First-principles data

formula, space group, system, theory, remark, result
RbCrSe2, R3m, -, r2SCAN, -, maximum atom-resolved spin moment 3.212 Bohr magnetons
MnPtF₆, "R-3, No. 148", "(10-10) surface plane, thickness t = 4.5 Å", PBEsol, not the ground state, maximum atom-resolved spin moment 3.091 Bohr magnetons
GdBiO₄, "P2₁/c, No. 14", "(001) surface plane, thickness t = 3.9 Å", PBEsol, -, maximum atom-resolved spin moment 6.819 Bohr magnetons
Ga₆Al₂NP₇, "Cm, No. 8", "neutral vacant aluminum site (site 2 of 2), 48-atom supercell", r2SCAN, -, maximum atom-resolved spin moment 0.401 Bohr magnetons
Fe₂TlSnO₆, "R3, No. 146", "silicon-on-tin substitution, site fraction 1/4", HSE06, -, maximum atom-resolved spin moment 4.096 Bohr magnetons
BaOsF₆, "R-3m, No. 166", -, r2SCAN+rVV10, -, maximum atom-resolved spin moment 1.206 Bohr magnetons
CoAl2TeO8, Cmmm, "(100) surface, 9.2 Å film", HSE12s, -, maximum atom-resolved spin moment 2.597 Bohr magnetons
ZnVO₃, "Cmcm, No. 63", -, PBEsol+SOC, -, maximum atom-resolved spin moment 0.994 Bohr magnetons; maximum magnitude of the site-projected orbital moment 0.024 Bohr magnetons
In₂CrTeO₈, "Cmmm, No. 65", "(010) surface plane, thickness t = 6.9 Å", MS0, -, maximum atom-resolved spin moment 1.931 Bohr magnetons
thallium manganese chloride (TlMnCl₃), "Pnma, No. 62", "(001) surface plane, thickness t = 14.4 Å", HSE06, -, maximum atom-resolved spin moment 4.594 Bohr magnetons
orthorhombic MgSiN2, Pna21, "Y substituting for Mg, 1 in 8", r2SCAN+rVV10, "doubtful: differences from other cells or methods may come from unequal k-meshes, smearings or other settings", maximum atom-resolved spin moment 0.229 Bohr magnetons
SrCoAsO₆, "P312, No. 149", "(11-20) surface plane, thickness t = 9.7 Å", PBEsol, -, maximum atom-resolved spin moment 1.124 Bohr magnetons
Na₂UO₃, "C2/m, No. 12", -, HISS, -, maximum atom-resolved spin moment 1.629 Bohr magnetons
ZrMoO₄, "I4₁/amd, No. 141", -, PBEsol+U, -, maximum atom-resolved spin moment 1.885 Bohr magnetons
NdAlH6, R-3m, "(11-20) surface, 6.3 Å film", HSE06, -, maximum atom-resolved spin moment 2.847 Bohr magnetons
thulium (Tm), -, "(001)-oriented slab, around 8 angstroms thick, outermost thulium swapped out for lanthanum", PBEsol+SOC, -, maximum atom-resolved spin moment 1.172 Bohr magnetons; maximum magnitude of the site-projected orbital moment 2.004 Bohr magnetons
K2AuCoO4, Pm, -, WC, -, maximum atom-resolved spin moment 1.509 Bohr magnetons
Ag₂MnCr₂S₆, "C2/m, No. 12", "(010) surface plane, thickness t = 15.4 Å", HISS, -, maximum atom-resolved spin moment 3.682 Bohr magnetons
Gd₃FeAlS₇, "P6₃, No. 173", -, HSE06, -, maximum atom-resolved spin moment 6.864 Bohr magnetons
Cs₂MnCl₆, "Fm-3m, No. 225", -, PBEsol, -, maximum atom-resolved spin moment 2.783 Bohr magnetons
iridium tetrafluoride (IrF₄), "Fdd2, No. 43", "(010) surface plane, thickness t = 14.3 Å", r2SCAN, -, maximum atom-resolved spin moment 1.422 Bohr magnetons
Mg2SiO4, Cmc21, "Ru substituting for Si, 1 in 6", HSE06, doubtful: two programs disagree under PBEsol, maximum atom-resolved spin moment 1.258 Bohr magnetons
Ni₄SnSiO₈, "F-43m, No. 216", -, PBEsol+SOC, -, maximum atom-resolved spin moment 1.540 Bohr magnetons; maximum magnitude of the site-projected orbital moment 0.142 Bohr magnetons
MgMnTeSe, "Pmm2, No. 25", -, HSE06, -, maximum atom-resolved spin moment 4.486 Bohr magnetons
Ba₃MnSn₂O₉, "P-3m1, No. 164", -, PBEsol+U, -, maximum atom-resolved spin moment 3.031 Bohr magnetons
Th₃NpO₄Se₄, "I4mm, No. 107", -, HSE06, -, maximum atom-resolved spin moment 3.199 Bohr magnetons
Rb₂NaMnF₆, -, "(100)-oriented slab, around 12 Å in thickness", r2SCAN, -, maximum atom-resolved spin moment 3.431 Bohr magnetons
FeCuSb₂O₆, "R3, No. 146", -, EV93, doubtful: a reported test of magnetic order or of stability may not show what is said of it, maximum atom-resolved spin moment 3.905 Bohr magnetons
U2O2Te, I4/mmm, -, r2SCAN, -, maximum atom-resolved spin moment 2.711 Bohr magnetons
neodymium oxysulfide (Nd₂O₂S), "P-3m1, No. 164", -, sX-LDA, -, maximum atom-resolved spin moment 2.680 Bohr magnetons
MgVO3, Cmcm, -, r2SCAN, -, maximum atom-resolved spin moment 0.789 Bohr magnetons
YGaAl₆N₈, "P-42m, No. 111", "neutral vacant nitrogen site (next to 3 Al and 1 Y), 32-atom supercell", r2SCAN+D3(BJ), -, maximum atom-resolved spin moment 0.073 Bohr magnetons